Relaxed structures from a DFT study of Ni on Sn's site in Zn2SnO4 (P4122)

They can include metastable forms and reference structures, such as a clean host or a free molecule. Learned potentials proposed many of the starting structures, and made any amorphous part.

A periodic cell (NiO64Sn15Zn32, charge +1, atomic moments summing to 0.9 μB), relaxed in r2SCAN with forces of up to 0.16 eV/Å left:
112
Lattice="6.133 6.133 -8.6148 6.133 -6.133 -8.6148 -6.133 6.133 -8.6148" pbc="T T T"
Zn 4.733 6.121 -23.69
O 4.563 3.198 -21.617
O 4.565 6.068 -21.598
O 7.716 3.207 -21.456
Zn 6.14 4.759 -21.541
Zn 4.569 7.685 -20.458
O 2.94 4.562 -19.467
Sn 7.584 3.062 -19.39
O 6.201 4.558 -19.432
O 6.208 1.553 -19.331
O 9.081 1.572 -19.302
O 2.919 7.711 -19.302
O 2.977 1.555 -19.148
Zn 4.57 4.554 -18.308
O 7.674 0.064 -17.289
O 1.708 0.19 -17.26
Zn 6.08 1.39 -17.269
O 1.679 2.86 -17.273
O 7.699 2.916 -17.317
O 1.571 6.19 -17.281
O 1.582 9.086 -17.316
O 10.722 0.064 -17.176
O 4.428 0.187 -17.205
Zn 0.052 1.391 -17.197
Sn 9.198 1.421 -17.233
Ni 3.069 1.516 -17.232
O 4.458 2.861 -17.191
O 4.562 6.192 -17.182
Zn 0.002 7.504 -17.229
Sn 3.066 7.58 -17.232
Zn 1.566 4.552 -16.155
Zn 7.674 4.572 -16.157
O 3.158 1.555 -15.316
O 6.037 1.548 -15.173
O 9.32 1.574 -15.164
O 3.215 7.71 -15.162
Zn 4.674 0.003 -15.126
O -0.074 1.553 -15.138
Sn 4.646 3.045 -15.125
Sn -1.45 3.064 -15.073
Zn -1.382 6.134 -15.074
Zn 4.747 6.122 -15.078
O -0.052 7.69 -15.139
Sn -1.42 9.197 -15.077
O 3.213 -1.575 -14.997
O 9.339 -1.586 -14.994
O 6.053 -1.544 -15.043
O 6.043 4.536 -15.048
O -0.067 4.557 -15.032
O 3.195 4.561 -14.997
O -0.043 10.71 -15.044
Zn 1.574 1.551 -14.051
Zn 7.648 1.553 -14.017
Zn 1.565 7.687 -14.004
O 4.575 -2.926 -13.004
O 4.567 -0.054 -13.004
O -1.583 3.206 -13.006
O 4.531 3.171 -13.044
O -1.581 6.078 -12.967
O 4.573 6.062 -12.973
Sn 3.075 -1.44 -12.927
Zn 6.136 -1.392 -12.92
Sn 9.198 -1.448 -12.922
O 1.579 -0.055 -12.883
O 7.694 -0.07 -12.877
Sn 3.068 4.686 -12.927
Zn 6.13 4.74 -12.928
Zn -0.008 4.758 -12.922
O 1.567 6.068 -12.868
O 7.735 -2.962 -12.805
O 1.569 3.198 -12.847
O 7.693 3.206 -12.844
Zn 4.568 1.549 -11.846
Zn -1.572 7.684 -11.8
O 2.938 -1.575 -10.855
O 2.926 4.546 -10.856
O -3.214 4.56 -10.853
O 6.223 -1.599 -10.799
Zn 1.384 0.001 -10.775
Zn 7.521 -0.013 -10.771
Sn 1.421 3.062 -10.772
Sn 7.556 3.063 -10.773
O 0.045 4.576 -10.805
O 6.213 4.59 -10.806
Zn 1.399 6.122 -10.775
O 6.233 -4.587 -10.676
Sn 7.624 -3.088 -10.725
O 0.052 1.557 -10.71
O 2.922 1.574 -10.687
O 6.189 1.553 -10.711
Zn 4.59 -1.562 -9.693
Zn -1.592 4.643 -9.675
Zn 4.581 4.572 -9.695
O 1.568 0.056 -8.672
O 1.572 2.924 -8.701
O 4.564 0.055 -8.562
Zn -0.001 1.374 -8.618
Sn 3.066 1.436 -8.618
O 4.571 -3.219 -8.533
O 4.562 2.922 -8.533
O -1.581 2.952 -8.533
Zn -4.539 4.643 -7.56
Zn 1.551 4.574 -7.54
O -0.055 1.556 -6.523
O 3.211 1.574 -6.548
Sn -1.425 3.064 -6.46
O 3.194 -1.575 -6.38
Zn 1.566 1.55 -5.388
Sn 3.059 -1.441 -4.31
O 1.567 -0.054 -4.229
Zn -1.512 1.551 -3.218
Zn 1.465 0.003 -2.109

A periodic cell (NiO64Sn15Zn32, charge +1, atomic moments summing to 2.8 μB), relaxed in r2SCAN with forces of up to 0.15 eV/Å left:
112
Lattice="6.133 6.133 -8.6148 6.133 -6.133 -8.6148 -6.133 6.133 -8.6148" pbc="T T T"
Zn 4.735 6.114 -23.694
O 6.083 4.568 -23.644
O 4.558 3.195 -21.608
O 4.567 6.073 -21.605
O 7.72 3.201 -21.458
Zn 6.138 4.765 -21.538
Zn 4.571 7.681 -20.457
O 2.941 4.572 -19.468
Sn 7.585 3.064 -19.392
O 6.208 4.556 -19.442
O 6.195 1.547 -19.308
O 9.075 1.576 -19.301
O 2.921 7.722 -19.304
O 2.958 1.552 -19.146
Zn 4.581 4.562 -18.304
O 1.646 0.144 -17.258
O 7.677 0.066 -17.286
Zn 6.087 1.422 -17.266
O 1.59 2.925 -17.278
O 7.697 2.907 -17.313
O 1.564 6.204 -17.284
O 1.58 9.082 -17.312
O 4.517 0.122 -17.201
O 10.733 0.071 -17.178
Zn 0.056 1.434 -17.2
Sn 9.204 1.412 -17.231
Ni 3.066 1.501 -17.231
O 4.52 2.9 -17.19
O 4.566 6.196 -17.181
Sn 3.068 7.574 -17.232
Zn 1.542 4.571 -16.161
Zn 7.671 4.575 -16.156
O 3.176 1.544 -15.317
O 6.035 1.541 -15.181
O -0.061 1.55 -15.158
O 9.326 1.576 -15.163
O 3.212 7.72 -15.16
Zn 4.677 -0.003 -15.117
Sn -1.452 3.066 -15.075
Sn 4.646 3.056 -15.141
Zn -1.392 6.137 -15.07
Zn 4.75 6.125 -15.078
O -0.059 7.691 -15.128
Sn -1.429 9.193 -15.069
O 3.223 -1.56 -15.013
O 6.058 -1.55 -15.034
O 9.336 -1.587 -14.995
O 6.052 4.54 -15.032
O -0.08 4.562 -15.017
O 3.189 4.565 -14.998
Zn 1.59 1.552 -14.055
Zn 7.65 1.552 -14.017
Zn 1.562 7.681 -14.006
O 4.529 3.171 -13.056
O 4.564 -2.93 -13.01
O 4.57 -0.051 -13.022
O -1.588 3.2 -13.008
O -1.585 6.081 -12.954
O 4.572 6.061 -12.97
Sn 3.073 -1.437 -12.928
Zn 6.139 -1.398 -12.921
Sn 9.201 -1.442 -12.924
O 1.584 -0.053 -12.894
O 7.694 -0.07 -12.881
O 1.575 3.192 -12.859
Sn 3.063 4.689 -12.927
Zn 6.128 4.734 -12.928
Zn -0.005 4.766 -12.923
O 1.568 6.072 -12.859
O 7.737 -2.961 -12.791
O 7.701 3.205 -12.839
Zn 4.566 1.552 -11.854
Zn -1.59 7.689 -11.795
O 2.943 -1.581 -10.859
O 2.933 4.544 -10.856
O 6.209 -1.587 -10.823
Zn 1.39 -0.002 -10.777
Zn 7.513 -0.003 -10.772
Sn 1.431 3.057 -10.785
Sn 7.551 3.061 -10.767
O -3.216 4.572 -10.837
O 0.054 4.564 -10.823
O 6.214 4.589 -10.812
Zn 1.4 6.111 -10.769
O 6.232 -4.591 -10.667
Sn 7.617 -3.07 -10.705
O 0.06 1.554 -10.72
O 2.926 1.568 -10.69
O 6.182 1.56 -10.72
Zn 4.594 -1.555 -9.694
Zn -1.556 4.6 -9.684
Zn 4.586 4.573 -9.692
O 1.569 0.051 -8.674
O 1.574 2.921 -8.71
O 4.565 0.052 -8.559
Zn 0.003 1.368 -8.618
Sn 3.068 1.43 -8.615
Zn 6.129 1.374 -8.614
O 4.565 -3.221 -8.537
O -1.575 2.942 -8.537
O 4.559 2.924 -8.527
Zn -4.569 4.61 -7.552
Zn 1.548 4.569 -7.543
O -0.05 1.554 -6.514
O 3.207 1.573 -6.542
Sn -1.416 3.056 -6.468
O 3.187 -1.58 -6.374
Zn 1.567 1.553 -5.379
Sn 3.059 -1.437 -4.305
O 1.562 -0.051 -4.214
Zn -1.516 1.549 -3.219
Zn 1.464 0.002 -2.118

A periodic cell (NiO160Sn39Zn80, charge -2, atomic moments summing to 2 μB), relaxed in r2SCAN:
280
Lattice="6.133 12.266 -8.6148 6.133 12.266 8.6148 12.266 -6.133 -8.6148" pbc="T T T"
Zn 17.037 6.132 -15.083
O 18.327 7.696 -15.08
O 16.815 3.197 -13.003
O 16.828 6.067 -12.968
O 16.814 9.342 -12.999
Sn 15.332 4.695 -12.924
O 13.829 6.069 -12.872
Zn 18.404 10.888 -12.923
O 13.845 9.329 -12.841
O 19.968 9.34 -12.835
Zn 16.846 7.694 -11.854
O 15.187 4.555 -10.851
O 15.19 10.681 -10.853
Zn 13.644 -0.023 -10.756
Sn 13.697 3.059 -10.771
O 12.324 4.561 -10.824
Zn 13.642 6.129 -10.769
Sn 13.691 9.195 -10.77
Sn 19.831 9.198 -10.773
O 12.317 10.684 -10.834
O 18.456 10.702 -10.814
Zn 19.779 12.266 -10.769
Sn 13.752 -3.104 -10.704
O 12.325 1.561 -10.716
O 15.197 1.586 -10.683
O 12.324 7.687 -10.72
O 15.192 7.709 -10.686
O 18.454 7.699 -10.707
O 18.462 13.837 -10.715
O 21.332 13.847 -10.684
Zn 10.703 4.575 -9.699
Zn 16.836 4.579 -9.696
Zn 16.832 10.716 -9.696
Zn 10.693 10.762 -9.661
O 13.83 0.072 -8.657
O 13.844 2.932 -8.7
O 13.829 6.195 -8.668
O 7.707 9.038 -8.699
O 13.841 9.062 -8.698
O 7.716 12.307 -8.671
O 13.813 12.329 -8.681
O 19.965 12.331 -8.666
Zn 12.135 13.635 -8.664
O 19.977 15.194 -8.698
Zn 12.402 -4.758 -8.56
O 10.703 0.056 -8.562
Zn 12.27 1.371 -8.613
Sn 15.336 1.432 -8.613
O 10.701 6.182 -8.563
O 16.829 6.195 -8.56
Zn 12.259 7.517 -8.614
Zn 18.4 7.511 -8.609
Sn 9.201 7.56 -8.619
Sn 15.329 7.571 -8.616
O 10.681 12.307 -8.558
O 16.822 12.33 -8.561
Zn 18.389 13.643 -8.619
Sn 15.305 13.698 -8.61
Sn 21.47 13.703 -8.615
O 10.687 2.926 -8.533
O 10.694 9.04 -8.532
O 16.82 9.063 -8.531
O 16.818 15.189 -8.534
Zn 13.825 -1.599 -7.561
Zn 7.705 10.756 -7.576
Zn 7.686 4.567 -7.544
Zn 13.823 4.573 -7.543
Zn 13.789 10.73 -7.537
Zn 19.955 10.707 -7.537
Zn 19.958 16.842 -7.542
Zn 10.775 12.284 -6.555
O 9.337 -4.554 -6.544
Sn 10.839 -3.066 -6.459
Zn 10.89 -0.003 -6.459
O 9.338 1.576 -6.547
O 12.206 1.569 -6.511
O 15.471 1.587 -6.543
Sn 10.832 3.065 -6.462
Zn 10.889 6.133 -6.461
Zn 17.028 6.136 -6.457
O 6.073 7.688 -6.513
O 9.346 7.687 -6.544
O 12.207 7.694 -6.51
O 15.471 7.709 -6.547
O 18.344 7.705 -6.51
Sn 4.708 9.198 -6.46
Sn 10.83 9.199 -6.461
Sn 16.963 9.202 -6.46
Zn 17.019 12.264 -6.458
O 9.349 13.822 -6.523
O 12.2 13.819 -6.514
O 15.469 13.839 -6.54
O 18.339 13.833 -6.517
O 21.607 13.845 -6.546
Sn 10.78 15.291 -6.519
Sn 16.959 15.329 -6.466
Zn 17.016 18.393 -6.461
O 9.334 -1.578 -6.376
O 12.202 -1.555 -6.394
O 9.337 4.549 -6.38
O 12.207 4.565 -6.408
O 15.469 4.555 -6.378
O 9.314 10.641 -6.36
O 6.079 10.689 -6.396
O 12.193 10.7 -6.395
O 15.461 10.687 -6.379
O 18.337 10.701 -6.409
O 12.185 16.813 -6.401
O 15.465 16.816 -6.38
O 18.336 16.829 -6.412
O 21.6 16.813 -6.376
Zn 13.83 1.549 -5.388
Zn 7.687 1.553 -5.383
Zn 7.699 7.689 -5.393
Zn 13.827 7.692 -5.387
Zn 7.747 13.811 -5.432
Zn 13.784 13.812 -5.405
Zn 19.96 13.813 -5.389
Zn 19.965 19.952 -5.394
O 10.698 -0.058 -4.355
O 4.562 3.204 -4.39
O 10.692 3.206 -4.391
O 16.82 3.206 -4.39
O 4.566 6.072 -4.367
O 10.702 6.068 -4.358
O 16.828 6.078 -4.367
O 10.686 9.325 -4.385
O 16.815 9.33 -4.394
O 16.843 12.197 -4.361
O 10.689 15.478 -4.398
O 16.823 15.47 -4.394
O 10.698 18.338 -4.354
O 16.827 18.332 -4.361
Zn 6.125 -1.374 -4.303
Sn 9.196 -1.434 -4.307
O 7.699 -0.065 -4.259
Sn 9.197 4.699 -4.308
Sn 15.336 4.701 -4.307
Zn 6.128 4.752 -4.303
Zn 12.268 4.755 -4.306
O 7.7 6.074 -4.257
O 13.832 6.072 -4.255
Sn 9.201 10.829 -4.305
Sn 15.337 10.829 -4.305
Zn 6.138 10.89 -4.313
Zn 12.261 10.91 -4.33
Zn 18.414 10.857 -4.286
O 10.697 12.193 -4.345
O 19.969 12.209 -4.256
Sn 9.201 16.957 -4.316
Zn 12.25 16.983 -4.329
Sn 15.325 16.957 -4.312
Zn 18.396 17.019 -4.31
O 13.822 18.324 -4.259
O 13.835 -0.055 -4.244
O 7.72 3.203 -4.23
O 13.847 3.205 -4.224
O 7.71 9.327 -4.216
O 13.847 9.334 -4.222
O 19.974 9.346 -4.21
O 7.697 12.201 -4.24
O 13.843 12.206 -4.244
O 13.852 15.456 -4.221
O 19.973 15.468 -4.227
Zn 10.706 13.83 -3.259
Zn 4.517 1.546 -3.178
Zn 10.705 1.558 -3.226
Zn 4.574 7.679 -3.228
Zn 10.715 7.692 -3.234
Zn 16.887 7.688 -3.21
Zn 16.846 13.818 -3.239
Zn 10.715 19.956 -3.238
Zn 16.837 19.958 -3.234
Sn 7.56 3.06 -2.154
Sn 13.707 3.069 -2.153
O 2.939 4.583 -2.231
O 6.198 4.571 -2.216
O 9.064 4.554 -2.242
O 12.332 4.568 -2.204
O 15.204 4.555 -2.235
Zn 7.506 6.126 -2.15
Zn 13.658 6.135 -2.151
Sn 7.565 9.195 -2.152
Sn 13.706 9.196 -2.155
O 6.19 10.696 -2.203
O 9.059 10.679 -2.229
O 12.329 10.692 -2.206
O 15.203 10.682 -2.233
O 18.479 10.682 -2.21
Zn 7.509 12.266 -2.158
Zn 13.64 12.259 -2.156
Sn 13.698 15.323 -2.158
O 9.057 16.825 -2.234
O 12.326 16.823 -2.206
O 15.194 16.812 -2.239
Zn 13.635 18.392 -2.162
Sn 13.703 21.461 -2.156
Zn 7.492 -0.01 -2.145
O 2.916 1.558 -2.086
O 6.204 1.558 -2.144
O 9.065 1.579 -2.071
O 6.192 7.696 -2.096
O 9.063 7.705 -2.069
O 12.33 7.694 -2.099
O 15.199 7.705 -2.075
O 18.467 7.689 -2.096
O 9.062 13.845 -2.066
O 12.321 13.827 -2.101
O 15.199 13.84 -2.071
O 12.325 19.959 -2.101
O 15.191 19.952 -2.077
Zn 10.703 4.57 -1.082
Zn 16.878 4.598 -1.072
Zn 10.708 10.708 -1.085
Zn 16.877 10.691 -1.076
Zn 10.704 16.842 -1.084
Zn 4.574 4.528 -1.044
O 1.538 2.94 -0.059
O 7.723 2.939 -0.094
O 13.848 6.193 -0.053
O 13.845 9.05 -0.085
O 7.713 9.053 -0.082
O 7.697 12.323 -0.055
O 13.832 12.321 -0.055
O 7.709 15.194 -0.085
O 13.847 15.186 -0.086
O 13.835 18.445 -0.057
Ni 3.066 1.443 0.002
O 4.572 6.201 0.049
O 7.703 6.186 -0.048
Zn 6.136 7.503 0.004
Zn 12.28 7.502 0.002
Sn 9.204 7.558 -0.002
Sn 15.363 7.566 -0.006
Zn 12.264 13.64 -0.001
Sn 9.198 13.699 0.001
Sn 15.336 13.691 -0.003
Zn 12.274 19.775 0.001
O 4.596 2.935 0.066
O 10.707 6.188 0.052
O 16.854 6.199 0.068
O 4.554 9.069 0.086
O 10.689 9.055 0.08
O 16.81 9.073 0.097
O 10.698 12.321 0.055
O 10.687 15.194 0.088
O 10.702 18.458 0.052
O 10.69 21.33 0.084
Zn 7.655 4.556 1.08
Zn 7.686 10.703 1.075
Zn 13.825 10.696 1.069
Zn 4.749 6.108 2.148
O 6.07 7.693 2.101
O 9.342 7.703 2.067
O 12.206 7.691 2.099
Sn 10.836 9.196 2.149
O 9.333 13.842 2.07
O 12.207 13.829 2.093
O 3.194 4.58 2.239
Sn 4.705 9.199 2.157
O 6.074 10.7 2.209
O 9.337 10.676 2.228
O 12.209 10.695 2.201
Zn 10.886 12.263 2.159
Sn 10.829 15.329 2.163
O 9.336 16.822 2.238
O 12.208 16.826 2.204
Zn 10.884 18.391 2.156
Zn 7.69 7.679 3.227
Zn 7.694 13.828 3.271
O 10.689 9.326 4.212
O 10.698 12.2 4.243
Sn 9.196 10.825 4.304
Zn 6.139 10.909 4.337
Sn 9.197 16.956 4.322
O 7.712 9.32 4.383
O 7.702 12.192 4.353
O 9.084 10.639 6.358
O 6.207 10.697 6.398
Zn 7.622 12.284 6.554

A periodic cell (NiO160Sn39Zn80), relaxed in r2SCAN:
280
Lattice="6.133 12.266 -8.6148 6.133 12.266 8.6148 12.266 -6.133 -8.6148" pbc="T T T"
Zn 17.016 6.131 -15.077
O 18.322 7.699 -15.121
O 16.832 3.209 -13.015
O 16.833 6.071 -12.977
O 16.815 9.34 -13.006
Sn 15.332 4.696 -12.925
O 13.833 6.072 -12.871
O 19.977 9.321 -12.858
Zn 18.398 10.888 -12.926
O 13.832 9.342 -12.832
Zn 16.838 7.691 -11.849
O 15.194 4.552 -10.854
Zn 13.643 -0.01 -10.762
Sn 13.701 3.061 -10.769
O 12.327 4.564 -10.823
Zn 13.644 6.135 -10.77
Sn 13.684 9.207 -10.76
Sn 19.83 9.188 -10.78
O 12.303 10.71 -10.793
O 15.184 10.691 -10.848
O 18.458 10.693 -10.828
Zn 19.775 12.26 -10.77
Sn 13.751 -3.094 -10.711
O 12.328 1.559 -10.714
O 15.198 1.575 -10.686
O 12.321 7.699 -10.712
O 15.189 7.718 -10.686
O 18.455 7.692 -10.718
O 18.458 13.829 -10.716
O 21.326 13.838 -10.684
Zn 10.703 4.582 -9.7
Zn 16.843 4.574 -9.698
Zn 16.838 10.71 -9.697
Zn 10.664 10.782 -9.665
O 13.837 0.045 -8.662
O 13.847 2.92 -8.696
O 13.833 6.191 -8.669
O 7.717 9.089 -8.693
O 13.842 9.06 -8.691
O 13.799 12.332 -8.665
O 19.959 12.321 -8.667
O 19.974 15.19 -8.697
Zn 12.337 -4.754 -8.574
O 10.701 0.059 -8.562
Zn 12.273 1.369 -8.613
Sn 15.338 1.424 -8.616
O 10.695 6.201 -8.565
O 16.835 6.189 -8.561
Zn 12.263 7.512 -8.615
Zn 18.401 7.507 -8.614
Sn 9.197 7.582 -8.617
Sn 15.335 7.565 -8.617
O 16.818 12.322 -8.555
O 7.847 12.444 -8.637
O 10.551 12.442 -8.584
Zn 12.197 13.639 -8.647
Zn 18.388 13.641 -8.618
Sn 15.311 13.695 -8.606
Sn 21.463 13.694 -8.612
O 10.687 2.931 -8.535
O 10.682 9.089 -8.532
O 16.824 9.062 -8.53
O 16.808 15.191 -8.53
Zn 7.734 10.785 -7.556
Zn 13.834 -1.589 -7.544
Zn 7.685 4.575 -7.541
Zn 13.825 4.571 -7.541
Zn 13.818 10.713 -7.538
Zn 19.953 10.7 -7.54
Zn 19.955 16.839 -7.543
O 9.293 13.815 -6.699
O 9.337 -4.553 -6.548
Sn 10.825 -3.063 -6.463
Zn 10.889 -0.002 -6.462
O 9.339 1.578 -6.547
O 12.206 1.566 -6.514
O 15.477 1.576 -6.544
Sn 10.833 3.069 -6.464
Zn 10.888 6.135 -6.465
Zn 17.025 6.131 -6.458
O 6.075 7.697 -6.517
O 9.344 7.712 -6.545
O 12.209 7.703 -6.516
O 15.477 7.707 -6.544
O 18.346 7.696 -6.509
Sn 4.714 9.207 -6.472
Sn 10.837 9.201 -6.462
Sn 16.969 9.195 -6.458
Zn 10.812 12.271 -6.523
Zn 17.026 12.26 -6.453
O 12.173 13.823 -6.542
O 15.461 13.84 -6.539
O 18.335 13.829 -6.515
O 21.609 13.846 -6.543
Sn 10.78 15.303 -6.513
Sn 16.96 15.331 -6.462
Zn 17.021 18.398 -6.462
O 9.332 -1.577 -6.376
O 12.209 -1.572 -6.416
O 9.336 4.556 -6.379
O 12.207 4.569 -6.409
O 15.475 4.552 -6.375
O 6.093 10.711 -6.433
O 9.34 10.68 -6.374
O 12.182 10.726 -6.435
O 15.47 10.685 -6.377
O 18.346 10.69 -6.392
O 12.173 16.8 -6.444
O 15.464 16.819 -6.382
O 18.338 16.83 -6.409
O 21.61 16.821 -6.382
Zn 7.693 1.556 -5.388
Zn 13.828 1.553 -5.391
Zn 7.695 7.688 -5.392
Zn 13.831 7.686 -5.389
Zn 7.707 13.813 -5.45
Zn 13.786 13.821 -5.408
Zn 19.959 13.811 -5.388
Zn 19.958 19.957 -5.387
O 10.697 -0.061 -4.361
O 4.552 3.189 -4.371
O 10.69 3.207 -4.391
O 16.828 3.205 -4.382
O 4.564 6.067 -4.358
O 10.702 6.077 -4.362
O 16.84 6.076 -4.352
O 10.696 9.345 -4.392
O 16.828 9.332 -4.383
O 10.689 12.219 -4.391
O 10.661 15.438 -4.433
O 16.817 15.472 -4.391
O 10.703 18.323 -4.364
O 16.827 18.34 -4.361
Zn 6.121 -1.367 -4.292
Sn 9.191 -1.431 -4.306
O 7.693 -0.057 -4.251
O 13.833 -0.064 -4.257
Sn 9.201 4.704 -4.31
Sn 15.338 4.7 -4.305
Zn 6.131 4.753 -4.3
Zn 12.268 4.758 -4.307
O 7.696 6.074 -4.251
O 13.836 6.073 -4.252
Sn 9.201 10.836 -4.309
Sn 15.332 10.833 -4.306
Zn 6.141 10.896 -4.32
Zn 12.262 10.908 -4.328
Zn 18.406 10.855 -4.28
O 7.707 12.216 -4.274
O 13.831 12.21 -4.261
O 16.845 12.193 -4.349
Sn 9.197 16.955 -4.318
Zn 12.257 16.987 -4.334
Sn 15.326 16.966 -4.313
Zn 18.397 17.023 -4.308
O 13.815 18.329 -4.265
O 7.712 3.205 -4.223
O 13.848 3.203 -4.224
O 7.713 9.339 -4.228
O 13.843 9.34 -4.232
O 19.96 12.192 -4.249
O 13.832 15.465 -4.234
O 19.98 15.464 -4.227
Zn 4.558 1.549 -3.168
Zn 10.708 1.559 -3.232
Zn 4.579 7.694 -3.238
Zn 10.717 7.697 -3.235
Zn 16.886 7.688 -3.207
Zn 10.708 13.821 -3.242
Zn 16.844 13.823 -3.235
Zn 10.707 19.947 -3.234
Zn 16.839 19.959 -3.23
Zn 7.511 -0.003 -2.151
Sn 7.57 3.065 -2.152
Sn 13.701 3.063 -2.155
O 2.934 4.557 -2.226
O 6.187 4.558 -2.193
O 9.061 4.556 -2.237
O 12.33 4.565 -2.206
O 15.199 4.554 -2.233
Zn 7.506 6.129 -2.15
Zn 13.651 6.133 -2.152
Sn 7.568 9.197 -2.157
Sn 13.701 9.201 -2.161
O 6.196 10.699 -2.215
O 9.061 10.691 -2.241
O 12.324 10.701 -2.217
O 15.196 10.688 -2.237
O 18.489 10.666 -2.169
Zn 7.511 12.265 -2.161
Zn 13.642 12.264 -2.156
Sn 13.694 15.328 -2.159
O 9.058 16.81 -2.247
O 12.316 16.824 -2.221
O 15.186 16.82 -2.241
Zn 13.633 18.394 -2.159
O 6.205 1.562 -2.104
O 9.062 1.577 -2.065
O 6.193 7.698 -2.101
O 9.066 7.712 -2.073
O 12.332 7.698 -2.098
O 15.209 7.715 -2.074
O 18.493 7.688 -2.066
O 9.062 13.838 -2.074
O 12.32 13.827 -2.105
O 15.192 13.844 -2.075
O 12.322 19.966 -2.097
O 15.187 19.976 -2.073
Sn 13.695 21.465 -2.149
O 2.974 1.55 -1.91
Zn 4.558 4.542 -1.066
Zn 10.708 4.575 -1.08
Zn 16.846 4.584 -1.077
Zn 10.708 10.711 -1.083
Zn 16.846 10.707 -1.078
Zn 10.703 16.839 -1.083
O 7.691 2.926 -0.082
O 7.704 6.192 -0.053
O 13.853 6.193 -0.056
O 7.713 9.059 -0.085
O 13.853 9.059 -0.089
O 7.699 12.322 -0.056
O 13.831 12.325 -0.055
O 7.709 15.191 -0.089
O 13.84 15.194 -0.087
O 13.831 18.465 -0.054
Ni 3.066 1.5 0.004
O 1.681 2.858 -0.035
O 4.453 2.855 0.039
Zn 6.134 7.503 0
Zn 12.279 7.506 0.005
Sn 9.206 7.566 -0.003
Sn 15.356 7.568 -0.008
Zn 12.264 13.641 0.001
Sn 9.2 13.697 -0.001
Sn 15.333 13.699 -0.003
Zn 12.265 19.776 0
O 4.569 6.177 0.051
O 10.707 6.192 0.053
O 16.868 6.205 0.052
O 4.561 9.057 0.085
O 10.693 9.064 0.084
O 16.838 9.065 0.083
O 10.7 12.322 0.055
O 10.687 15.194 0.087
O 10.698 18.453 0.055
O 10.688 21.326 0.076
Zn 7.681 4.569 1.071
Zn 7.688 10.705 1.073
Zn 13.817 10.703 1.071
O 6.074 7.692 2.101
O 9.341 7.713 2.069
O 12.206 7.701 2.102
O 9.337 13.837 2.073
O 12.206 13.828 2.101
O 3.197 4.556 2.229
Zn 4.753 6.125 2.15
Sn 4.709 9.199 2.159
Sn 10.833 9.203 2.156
O 6.081 10.702 2.22
O 9.336 10.691 2.242
O 12.206 10.704 2.214
Zn 10.886 12.267 2.161
Sn 10.831 15.325 2.164
O 9.333 16.809 2.247
O 12.203 16.829 2.214
Zn 10.884 18.397 2.157
Zn 7.693 7.688 3.228
Zn 7.695 13.815 3.239
O 10.688 9.342 4.228
Sn 9.197 10.834 4.31
Zn 6.139 10.905 4.335
O 10.69 12.216 4.274
Sn 9.198 16.954 4.318
O 7.705 9.339 4.394
O 7.71 12.22 4.398
O 7.736 15.434 4.438
O 6.218 10.726 6.441
O 9.061 10.678 6.377
Zn 7.589 12.271 6.532
